Computed values

- Ir2Ni [Pnma], (001) surface, 15.8 Å film: DFT-LDA (remark: doubtful: it includes the strain energy of another functional's geometry) E_surf 2.9 J m-2
- trigonal Rb2LiCrI6 [No. 164], (10-10) face, 20.5 Å thick film: DFT (PBEsol) maximum local spin moment 3.029 Bohr magnetons
- tetragonal Mo4Cr3 [No. 139], Fe substituting for Cr (8-fold site), 1 of 15 replaced: DFT (PBEsol) density of states within about 0.4 eV of the Fermi energy 0.847 states/eV per atom, DOS spin polarization near EF 3.61 %, net spin magnetization integrated over the cell 2.296 Bohr magnetons, maximum local spin moment 1.962 Bohr magnetons
- tetragonal RuPdGa2 [No. 123], (110) face, 6.5 Å thick film: r2SCAN meta-GGA E_vac − EF 4.8 eV
- trigonal Pt2Al3 [No. 164], neutral Pt vacancy, 45-atom simulation cell: vdW-DF2 density of states within about 0.4 eV of the Fermi energy 0.239 states/eV per atom
- anti-CdI2-type Ti2O [P-3m1], Re substituting for Ti, 1 in 18: r2SCAN meta-GGA substitutional energy 2.7 eV
- rhombohedral Sc4Ag2CuAl [No. 166], (11-20) face, 9.5 Å thick film: HISS E_vac − EF 3.7 eV
- perovskite GdNiO3 [No. 62]: DFT (PBEsol) density of states within about 0.4 eV of the Fermi energy 0.333 states/eV per atom, DOS spin polarization near EF -8.24 %, maximum local spin moment 6.856 Bohr magnetons
- tetragonal Pd8In [No. 139]: r2SCAN meta-GGA elastic stiffness constant C33 208.9 GPa, elastic stiffness constant C44 75.03 GPa, Voigt-Reuss-Hill Poisson ratio ν_VRH 0.376, isotropic aggregate VP 4.534 km/s, polycrystalline transverse sound velocity 2.023 km/s, Debye temperature from elastic constants 273.5 K
- rhombohedral C [No. 166], substitutional S atom (site 1 of 2), doped with 6.25% sulfur: SOGGA calculated E_gap (HOMO-LUMO) 0.000 eV
- L12 Pt3Ag, Fe substituting for Ag, 1 of 8 replaced: DFT (PBEsol) substitutional energy -0.8 eV
- chalcopyrite MgSiP2, Zr substituting for Mg, 1 of 10 replaced: DFT (PBEsol) net spin magnetization integrated over the cell 1.925 Bohr magnetons, maximum local spin moment 0.737 Bohr magnetons
- orthorhombic SrPtZn [No. 62], Ga substituting for Pt, 1 of 8 replaced: r²SCAN+SOC (remark: doubtful: it includes the strain energy of another functional's geometry) substitutional energy 1.4 eV
- rhombohedral Hf6InN [No. 148], P substituting for N, 1 of 4 replaced: r²SCAN+SOC density of states within about 0.4 eV of the Fermi energy 0.769 states/eV per atom
- TaWMoP3 [R3], Ti substituting for Ta, 1 in 4: GAM substitutional energy -0.4 eV
- tetragonal Pt7ZnSi2 [No. 139]: DFT (PBEsol) elastic stiffness constant C33 329.7 GPa, elastic stiffness constant C44 73.44 GPa, Voigt-Reuss-Hill Poisson ratio ν_VRH 0.348, isotropic aggregate VP 4.540 km/s, polycrystalline transverse sound velocity 2.190 km/s, Debye temperature from elastic constants 297.0 K